Computed values

r2SCAN+U predicts that Ac₂NiBaO₅ [Immm, #71] has a heat of formation of -2.92 eV atom⁻¹.
r2SCAN meta-GGA gives CePt2B2 [Fddd] a volume of 15.8 Å³ per atom.
r2SCAN meta-GGA predicts that PtNiSi₂S₂ [P2₁, #4] has a volume of 15.2 Å³ per atom.
r2SCAN+rVV10 predicts that NbC₁₀F₅ [Cmmm, #65] has a theoretical density of 2.12 g/cm³, a decomposition energy (negative if stable) of 73 meV per atom, a cohesive energy Ec of 6.71 eV atom⁻¹ and a DOS(EF) of 0.20 per eV per atom.
r2SCAN meta-GGA predicts that Zr₄H [Pm3̄m, #221] has a theoretical density of 6.43 g/cm³, a decomposition energy (negative if stable) of 94 meV per atom, a cohesive energy Ec of 5.12 eV atom⁻¹ and a DOS(EF) of 1.16 per eV per atom.
r2SCAN meta-GGA gives CoMnLaSi₂ [P4/nmm, #129] (remark: the magnetic order is undecided) a largest atomic magnetic moment of 3.60 μ_B, a net magnetization of 0.08 T, an abs(P(EF)) of 12 % and a lowest energy among non-FM spin configurations, referenced to FM of -105.4 meV per magnetic atom.
r2SCAN+rVV10 predicts that NaGeIrO5 [C2/c] has a largest atomic magnetic moment of 0.51 μ_B, a net magnetization of 0.16 T, an abs(P(EF)) of 69 % and a lowest energy among non-FM spin configurations, referenced to FM of 16.6 meV per magnetic atom.
r2SCAN meta-GGA predicts that NaPdF4 [P21/c] has a heat of formation of -2.03 eV atom⁻¹.
DFT (PBE) gives Cu₂W₂Ti [P4/nmm, #129] a heat of formation of -0.06 eV atom⁻¹.
r2SCAN meta-GGA predicts that InNi₂Sc [Fm3̄m, #225] has a theoretical density of 7.65 g/cm³, a cohesive energy Ec of 4.39 eV atom⁻¹ and a DOS(EF) of 0.58 per eV per atom.
DFT (PBE) gives HfPbCsF₇ [C2/c, #15] a volume of 17.8 Å³ per atom.
PBEsol, harmonic predicts that CsOH·4H₂O [Amm2, #38] has a PBEsol frequency of the lowest zone-center optical mode (imaginary given as negative) of -65 cm^-1, a PBEsol wavenumber of the highest mode at q = 0 with no LO-TO correction of 3684 cm^-1, a PBEsol frequency of the softest cell-doubling mode (negative values denote imaginary modes) of -65 cm^-1, a largest imaginary phonon frequency from PBEsol (shown as negative, 0 if none) of -65 cm^-1 and a PBEsol highest phonon frequency ω_max of 3685 cm^-1.
In the lab, Ti3O5 (monoclinic, C2/m) shows a density of 4.24 g/cm³ (X-ray density) and a cohesive energy of 6.5978 eV per atom (0 K). r2SCAN meta-GGA predicts that Ti₃O₅ [C2/m, #12] has a theoretical density of 4.36 g/cm³, a decomposition energy (negative if stable) of 21 meV per atom, a cohesive energy Ec of 6.74 eV atom⁻¹ and a DOS(EF) of 0.37 per eV per atom.
r2SCAN meta-GGA gives EuCO₃ [Pnma, #62] a volume of 12.8 Å³ per atom.
r2SCANh gives SnBaLi₂S₄ [I4̄2m, #121] a net spin moment of 0.00 μ_B/atom.
r2SCAN meta-GGA gives ScTl₃F₆ [Fm3̄m, #225] a heat of formation of -2.82 eV atom⁻¹.